Computed values

- CuNi3Al6 [Amm2]: OFR2 (remark: doubtful: the cell and its end members may not have kept one structure) Ni2Al3–Cu2Al3 mixing energy (I4/mmm endmembers as reference) 8.053 meV/atom
- CuNiAl3 [Cmcm]: PBEsol (remark: doubtful: the cell and its end members may not have kept one structure) Ni2Al3–Cu2Al3 mixing energy (I4/mmm endmembers as reference) 23.85 meV/atom